According to r²SCAN+rVV10, cubic GeTe(100) on a cubic GaN(110) substrate has a work of separation of 1.13 J/m², a shortest distance across of 1.92 Å and an interface dipole of -0.23 eV. According to r2SCAN, C-for-Ge/Si substitution at the Ti5Si3(0001)/Si0.5Ge0.5(111) heterointerface (1.88×10¹⁴ per cm²) (remark: another sort of site lies lower; a lone dopant may differ; an idealized interface; this method failed its lab check) has an electron barrier of 0.40 eV and a hole barrier of 0.20 eV. At the dielectric-dependent PBE0 level, amorphous Si0.6Ba0.4O1.6 on GaN (remark: a learned potential made the glass) shows a computed insulator gap of 7.304 eV. At the a dielectric-dependent hybrid + spin-orbit coupling level, a La0.5Y0.5Al0.5Sc0.5O3/KNb0.5Ta0.5O3 heterostructure, pseudomorphic on SrTiO3(001) shows a hole barrier from the first layer into the second of 0.008 eV, a computed first layer's gap of 6.673 eV and a computed second layer's gap of 3.378 eV.